We ran DFT (r2SCAN) on a carbon interstitial defect in Gd3Y5O12 [P1] (remark: with one O atom pushed out of its site) and found that its single-atom carbon binding energy in the host is -4.91 eV and its lattice volume expansion due to a single carbon interstitial is 8.7 Å3.